First-principles data

We ran r2SCAN meta-GGA on the Ca4Zn3In (100) surface (I4/mmm, no. 139) (slab thickness = 5.2 Å) and found that its specific surface energy is 0.69 J m⁻².

We ran HSE06 hybrid DFT on the Mn2TiS4 (010) surface (C2/m, no. 12) (slab thickness = 8.2 Å) (remark: doubtful: it includes the strain energy of another functional's geometry) and found that its specific surface energy is 0.10 J m⁻².